Formula, Symmetry, Theory, E_form [eV per atom]
Ce2PaO6, P-3m1, r2SCAN, -3.9
CaLaNiRh, Amm2, r2SCAN, -0.4
BaSiSe3, P2_1/c, r²SCAN+rVV10, -1.3
PdSnSe, P2_13, r2SCAN, -0.5